Zr4CP3 in Pm-3m / MS0 / average volume per atom 17 Å3/atom
Sn3Ge7 in R3m / r2SCAN meta-GGA (remark: without LO-TO splitting) / highest phonon wavenumber at q = 0 (without LO–TO splitting) 269 1/cm
HfScPdAu3 in Imm2 / DFT (PBEsol) / formation energy -0.8 eV atom⁻¹
B2NP in P-4m2, -2% uniaxial strain along [001] / LDA (VWN) / calculated band gap 0.4 eV
Ca2LaNbO6 in R3, at 16 GPa / RS-DDH / calculated band gap 6.0 eV
In2C3N6 in C2/m, +3% uniaxial strain along [100], other dimensions held / HSE06 hybrid DFT (remark: without LO-TO splitting) / highest phonon wavenumber at q = 0 (without LO–TO splitting) 2153 1/cm
Sc5Ru in C2/m / HSE06 hybrid DFT / N(E) within ~0.2 eV of EF 0.744 states/eV per atom
BaLaCoS4 in I4mm / DFT (PBEsol) / N(E) within ~0.2 eV of EF 0.427 states/eV per atom / GH 28.16 GPa / aggregate Young's modulus Y (VRH) 73.97 GPa / elastic constant C11 116.0 GPa / elastic constant C12 54.58 GPa / elastic constant C13 43.28 GPa